Calculated properties

Task: estimate the r²SCAN+rVV10 result for Cu at the coincidence interface of Ir(111) with two sheets of graphene (one solute atom per 0.83 nm², matched at 13:16 surface cells, rotated by 13.9°, graphene strained by -0.5% and -0.5%) (remark: the same calculation in r2SCAN missed its lab check; an idealized interface, with no sites tried inside the graphene).
Answer: Rice-Wang embrittlement energy per solute atom, signed negative for embrittlers and positive for cohesion enhancers, solute ending up on the Ir fracture surface -0.01 eV and segregation-induced change in ideal work of fracture per unit area, solute ending up on the Ir fracture surface 0.00 J/m2

Task: estimate the ωB97M-V/C-PCM//B3LYP-D4 result for the aqueous cleavage of the Zn-O bond of Zn(OH)(H2O)2-OIn(OH)2(H2O) (a cluster model of an oxide of In, Ga, Zn or Sn, such as IGZO or ITO) by water (3 further explicit waters, in pure water, hydrolysis) (remark: this method missed its lab check; the metal has fewer neighbors than in many solids, so may react far more easily than its film; the metal may hold too few waters; ωB97M-V's barriers on metals are below measured ones; forms with a further bridge, which can be much lower, were left out).
Answer: overall free-energy barrier ΔG‡ (25 °C, largest climb from the reactants or any earlier minimum) 40.0 kJ mol⁻¹ and log10 of the reaction rate per bond in 1/s from the Eyring equation for pure water at 25 °C 5.8

Q: What does GGA-PBEsol give for polar orthorhombic (Pca21) ZrO2 with Ga on 6.25% of the cation sites and compensating vacancies on 1.56% of the O sites (clamped to the polar phase's (111) plane at +1% biaxial strain, in its own lowest orientation, one quasi-random Zr30Ga2O63 cell) (remark: not checked against measurements)?
A: The smallest of the three pseudocubic lattice parameters is 5.053 Å, the intermediate edge length of the pseudocubic cell is 5.075 Å and the longest pseudocubic lattice parameter is 5.274 Å.

Q: What does r²SCAN give for a Zn atom (bonded to 4 O; 3.23 Å from the defect) at interstitial H (charge -1; as a hydroxyl; nearest metals Ga at 2.5 Å, In at 2.7 Å, Ga at 2.9 Å, In at 2.9 Å and Ga at 3.1 Å) in a-In–Ga–Zn–O with cation ratio In:Ga:Zn = 2:3:1 (remark: such values missed their lab check; a learned potential made the glass; metals trap two of the electrons, and in HSE06 such forms are almost never as stable as charge +1)?
A: The ⁶⁷Zn quadrupole coupling C_Q (eQV_zz/h) is 19.0 MHz and the asymmetry parameter of the nuclear quadrupole interaction is 0.13.

Task: estimate the DD-r²SCAN result for Ba on Hf's site next to S on O's site in monoclinic HfO2 in P21/c (in its lowest form at each charge) (remark: not checked against measurements).
Answer: algebraically smallest eigenvalue of Pij, the elastic dipole tensor, in the 0 charge state (positive if the crystal expands) 15.2 eV, P2 (q = 0), elastic dipole tensor eigenvalue with P1 ≤ P2 ≤ P3 (positive for expansion) 32.2 eV and largest principal value of the elastic dipole tensor in charge state 0 (positive for lattice expansion) 42.4 eV

Task: estimate the DD-PBE0 on HSE06 geometries result for Pb on Zr's site in monoclinic ZrO2 in P21/c (charge +1, spin 1/2, about C1 symmetry, nucleus: Zr with 7 O at 2.06 to 2.28 Å, 2.13 Å from the atom with the most spin) (remark: the isotropic part is numerically unsure by about 3 MHz; the isotropic part lacks core polarization).
Answer: ⁹¹Zr isotropic hyperfine coupling constant 7.70 MHz

Q: What does HSE give for magnesium-doped Hf0.25Zr0.75O2 in the polar Pca2_1 phase, Mg on 3.12% of cation sites with compensating V_O on 1.56% of O sites (zero stress, single Zr24Hf7MgO63 SQS, single domain, axis 1 ∥ long axis, axis 3 ∥ P (fluorite reference)) (remark: not checked against measurements)?
A: The d33 is -1.3 pm/V, the d31 is -4.2 pm/V, the d32 is -2.4 pm/V, the d15 is -4.1 pm/V, the d24 is 7.0 pm/V and the effective piezoelectric coefficient d33,f of a clamped film along c is -3.13 pm/V.

Q: What does r²SCAN+rVV10 give for the reaction Hf-O + H2 → Hf-H + H-O of one molecule with one Hf-O bond in a-Hf2Si2O5N2 (at one 2.11 Å bond picked for a low product, with the attacked Hf bonded to 4 O and 2 N, and the leaving O to 3 Hf at angles of 91° and 122° to the bond) (remark: a learned potential made the glass; other bonds change too)?
A: The ZPVE contribution to the reaction energy ΔEr (w.r.t. the gas-phase reactant and guest-free glass) is 0.24 eV.

Task: estimate the GGA-PBEsol result for Os on Ir's site at the 1/2⟨110⟩ 60° dislocation in Ir in Fm-3m (Burgers vector 1/2⟨110⟩, line along ⟨110⟩, glide plane (111), one defect per 8.1 Å of line).
Answer: distance from the dislocation core center to the most stable site 2.1 Å and Voronoi excess volume of its most favourable core site before segregation 4.3 %

Task: estimate the r²SCAN ΔSCF on r²SCAN+rVV10 geometries result for a surface O atom (bonded to Si, and to Zr of the adsorbate; 0.4 Å below the adsorbate-free surface's top heavy atom) beside reacted Zr(OiPr)4 (turned into C12H29O4Zr (with H from the slab, on O)) on α-cristobalite SiO2(101) with 4.9 single silanols per nm² (coverage 0.61 per nm²) (remark: its lab check passed, but had no case like this; other products may be lower).
Answer: O 1s BE (vs. E_vac of the adsorbate-free surface, one-point calibration to experiment) 535.69 eV, ΔEB(O 1s) relative to the substrate line -2.28 eV, initial-state part of BE(O 1s) − BE(substrate O 1s) -1.59 eV and ΔBE_final(O 1s) vs. substrate peak -0.69 eV

Task: estimate the r²SCAN result for an In atom (bonded to 5 O; 3.71 Å from the defect) at an O vacancy holding one H (charge +1; as H on metal; the missing O was bonded to 2 In and 1 Ga; nearest metals Ga at 1.9 Å, In at 2.3 Å, In at 2.3 Å, Zn at 3.0 Å and In at 3.7 Å) in amorphous In-Ga-Zn oxide (In:Ga:Zn = 1:2:1) (remark: such values missed their lab check, which had only other elements; a learned potential made the glass).
Answer: ¹¹⁵In NMR quadrupolar coupling parameter C_Q -180 MHz and asymmetry parameter of the nuclear quadrupole interaction 0.35

Q: What does binary-encounter-Bethe (BEB) theory on G0W0 levels//ωB97X-D3(BJ) give for gaseous ZnCl(NSi2H6) (name: chloro(disilylamido)zinc) (remark: not checked against measurements)?
A: The total electron ionization cross section at 100 eV is 15.5 Å², the total electron ionization cross section at 200 eV is 12.5 Å², the total electron ionization cross section at 500 eV is 7.58 Å² and the total electron ionization cross section at 1000 eV is 4.70 Å².

Q: What does harmonic transition-state theory on rev-vdW-DF2 give for the elementary step cyclo[CH(SiH)CHCHCHCH]* → (Cp)* + SiH* on Si/Ti-terminated (131) C54-TiSi2 in the a < b < c axis convention (remark: this method missed its lab check on barriers)?
A: The log10(kf/s⁻¹) at 200 °C is 10.9, the log10(kf/s⁻¹) at 300 °C is 11.1, the log10(kf/s⁻¹) at 400 °C is 11.2 and the 300 °C reverse rate constant per site at unit coverages, log10(k/s⁻¹) is 2.0.

Q: What does HSE06 on r²SCAN+rVV10 geometries give for AlN in the flat-layer P6_3/mmc-type hexagonal structure (planarity imposed), with Sr on 8.33% and Ge on 8.33% of cation sites (zero stress, one Al40Sr4Ge4N48 special quasirandom structure (SQS)) (remark: not checked against measurements)?
A: The E_VBM − E_VBM(wurtzite), aligned at the anions is 0.43 eV and the CBM relative to wurtzite CBM (aligned at the anions) is 0.07 eV.

Q: What does transition-state theory on ωB97M-V//r²SCAN+rVV10 give for the reaction O-H* + SiH3(NiPr2) → O-SiH3* + HNiPr2 (first ligand exchange) on hydroxylated α-Al2O3(0001) surface bearing 5.1 terminal and 5.1 bridging OH per nm² (periodic surface cell, 1.37 nm²) (remark: r2SCAN+rVV10 missed its lab check on barriers)?
A: The log10(k/s⁻¹) from the adsorbed state at 100 °C is 1.9, the log10(k/s⁻¹) from the adsorbed state at 200 °C is 4.2, the log10(k/s⁻¹) from the adsorbed state at 300 °C is 5.7 and the log10(k/s⁻¹) from the adsorbed state at 400 °C is 6.7.

Task: estimate the transition-state theory on PBEsol with r²SCAN+rVV10's prefactor result for Rh adatom at a close-packed Pt(100) step (remark: the same calculation in r2SCAN+rVV10 missed its lab check on barriers; functionals disagree on its spin).
Answer: single-path rate of terrace migration by hopping at 25 °C 2.1e-08 s⁻¹, single-path rate of terrace migration by hopping at 100 °C 0.00024 s⁻¹, single-path rate of terrace migration by hopping at 250 °C 9.9 s⁻¹ and single-path rate of terrace migration by hopping at 400 °C 3600 s⁻¹

Task: estimate the rev-vdW-DF2 result for an ordered monolayer of the phosphonic acid C11H26NO3P (R-PO(OH)2 → RPO3H* + ½ H2, R = 11-aminoundecyl) on unmodified gold (111) (3.92 × 10¹⁴ molecules/cm², 2 per cell) (remark: this kind of calculation missed its lab check; such tilts were far too large; without the herringbone reconstruction).
Answer: average cant angle of the tails, measured from the surface normal 48 degrees

Task: estimate the PBEsol at r²SCAN's lattice result for B_Be-H_i in wurtzite BeO (charge 0, Cs symmetry, local vibrational mode: the 2nd highest of 3, a bend or wag of H across its bond to B).
Answer: harmonic vibrational frequency 1778 cm-1

Q: What does HSE give for V_N near the Si3N4/Si(111) interface (distance to interface 1 = 5.4 Å, in a-Si3N4, Si coordination number 3) (remark: one site in one model; the defect moves or rebonds away from this site; this method missed its lab check)?
A: The effective correlation energy U_eff at charge state 0 is -1.49 eV.

Q: What does rev-vdW-DF2 give for subsurface C interstitial in Mo(111) (energetically most favourable site up to 2.15 Å into the slab, at 1.9 C atoms per square nanometre)?
A: The vibrational wavenumber of C in the frozen host (lowest of its three modes) is 452 cm-1, the intermediate frequency among the three frozen-host vibrational modes of the carbon atom is 588 cm-1 and the highest of the three vibrational frequencies of C (host atoms fixed) is 706 cm-1.

Task: estimate the HISS result for Pt_Al in wurtzite AlN in P6_3mc (net magnetization 1 μB (q = -2), 0 μB (q = -3)) (remark: such values missed their lab check).
Answer: Franck–Condon shift dFC in charge state -2, from the geometry of charge state -3 1.09 eV, Huang–Rhys factor on the q = -2 potential energy surface, starting from the q = -3 structure 65, 1D effective phonon energy ħΩ, charge -2, -2/-3 CCD 14 meV, Franck–Condon shift dFC in charge state -3, from the geometry of charge state -2 1.05 eV, Huang–Rhys factor on the q = -3 potential energy surface, starting from the q = -2 structure 49 and 1D effective phonon energy ħΩ, charge -3, -2/-3 CCD 18 meV

Task: estimate the HSE result for oxygen interstitial close to the amorphous Al2O3/amorphous In3GaZn2O8 interface (7.3 Å into the amorphous In3GaZn2O8 layer from interface #2, charge-+2 geometry bonded to 1 In + 1 O + 1 Zn, charge--2 geometry bonded to 2 In + 2 Zn) (remark: one site in one model; a metastable level; the glass itself may hold the carrier; this method missed its lab check; includes rebonding).
Answer: vertical CTL (-1 → -2) referenced to the VBM of a-In3GaZn2O8 2.83 eV, lattice relaxation energy following the vertical -1 → -2 transition 1.40 eV, vertical CTL (-2 → -1) referenced to the VBM of a-In3GaZn2O8 0.29 eV, lattice relaxation energy following the vertical -2 → -1 transition 1.14 eV and configuration-coordinate difference ΔQ between the -1 and -2 charge states 5.1 amu^½ Å

Q: What does r²SCAN molecular dynamics give for one impact of a neutral 35 eV Ar atom on Si(100)-(2×1), with one Br on each dimer atom (incident along the normal, aimed at a point 0.1 Å from the highest atom, which is Br, on a line that passes 0.10 Å from Br 2.1 Å above the top and 0.70 Å from Si at the top, slab at 0 K, depths below the host's highest atom, negative above it) (remark: one trajectory, not a mean)?
A: The instantaneous penetration depth of the projectile at 39 fs is -3.92 Å and the instantaneous penetration depth of the projectile at 51.3 fs is -4.57 Å.

Task: estimate the r²SCAN on HSE06 geometries result for N_O-Ti_Mg in MgO in Fm-3m (charge +2, spin 1/2, about C2v symmetry, nucleus: Ti with 5 O at 1.98 to 2.01 Å and 1 N at 2.00 Å, part of the defect, 2.0 Å from the atom with the most spin) (remark: not checked against measurements).
Answer: ⁴⁷Ti QCC -13.2 MHz